IrAgK2Cl6 (space group P-3m1) (ε_[1-100] = +1%, uniaxial) was studied in DFT-PBEsol, where its strain energy Es equals 0.170 meV per atom and its uniaxial normal stress (compression negative) equals 0.199 GPa.